First-principles data

When the dilute limit of Pt doping in Ni3CoSi4 (space group Pm, #6) is calculated with r²SCAN, the enthalpy of solution of Pt substituting for Ni is -1.06 eV, the solution energy of Pt on the Ni site at saturation is 0.03 eV and the change in supercell volume on replacing one nickel atom with platinum is 6.5 Å3.